Computed values

Cd on C's site in C (Fd-3m) (charge -2) was studied in HSE06 (partly with r²SCAN force constants) + T-matrix (remark: not checked against measurements; from a small supercell, whose images affect the defect strongly), where its resonant frequency of phonon–defect scattering equals 5.9 THz.
Within transition-state theory on ωB97M-V//r²SCAN+rVV10, the reaction Hf(NMe2)4 → HfC8H24N4(H)* (in which the surface's O-H bond parts, with what it took from the surface in brackets; Hf(NMe2)4 = tetrakis(dimethylamido)hafnium) at a full inhibitor layer of trichloro(propyl)silane (bound by Si(nPr)Cl3 + H* → SiC3H7Cl2* + HCl; 2.5 per nm²), less one molecule per cell, on amorphous HfO₂ surface with an OH density of 6.7 nm⁻² (1.19 nm² supercell, gas pressure 10 Pa) (remark: not checked against measurements; a product has no bond to the surface, and might desorb; one patch of a glass that a learned potential made; the product can fall back, so it assumes a further step that takes 1 s; with estimated vibrations) is found to have a log10(r_net / s⁻¹) per site at 150 °C, competing reactions neglected of -9.1, a log10(r_net / s⁻¹) per site at 250 °C, competing reactions neglected of -11.4 and a log10(r_net / s⁻¹) per site at 350 °C, competing reactions neglected of -12.9.
Within DFT (PBEsol), the cadmium impurity atom on the (111) facet of Ni (Fm3̄m) (hcp-site cadmium adatoms on the 11.3 Å wide terraces of non-reconstructed vicinal (332), spaced 7.3 Å apart parallel to the close-packed B step with triangular microfacets) (remark: converged only to about 0.04 eV) is found to have a change in work function (Φ − Φ_clean) of -0.60 eV.
Within HSE06-D3(BJ)//r²SCAN+rVV10 with a ωB97M-V cluster correction, the reaction O-SiH(NMe2)2* + OH → O-Si(NMe2)2* + H2O (hydrogen abstraction by a radical; following O-H* + SiH(NMe2)3 → O-SiH(NMe2)2* + HNMe2; the grafted Si is bonded to one O of the surface) on α-cristobalite SiO₂(101) with a single-silanol density of 4.9 nm⁻² (computational cell spanning 1.63 nm^2) (remark: not checked against measurements) is found to have an E(separated products) − E(separated reactants) of -0.99 eV, a ΔE (separated reactants → adsorbed products, before desorption) of -1.16 eV and an energy cost of releasing the product molecule from the surface into the gas phase of 0.18 eV.